compound & system & method & remark & lowest-formation-energy charge state with the Fermi level at the valence band edge of amorphous ZrO$_2$ [e] & equilibrium charge state at E$_F$ = E$_C$ in a-ZrO$_2$ [e] \\
\hline
hydrogen interstitial near the heterointerface of an amorphous ZrO$_2$ film on amorphous Al$_2$O$_3$ & 4.7 Å into the amorphous Al2O3 from interface 2, bonded to 1 O at charge +1, bonded to 2 Al at charge -1 & r²SCAN & one site in one model; shallow levels aren't counted; its depth differs with its charge & 1 & -1 \\
missing O atom with N added, near the boundary of amorphous ZrO$_2$ on amorphous SiO$_2$ & 0.3 Å into the amorphous ZrO2 from interface 1 & TASK & one site in one model; shallow levels aren't counted; the passivant doesn't stay bonded at the defect; the defect moves or rebonds away from this site; includes a wider rearrangement of the stack; a more oxidized form may be more stable; a charge that is stable in HSE06 wasn't tried in r2SCAN & 5 & -1 \\